First-principles data

We ran r2SCAN on cesium lead bromide in R-3c, no. 167 and found that its computed energy band gap is 2.29 eV.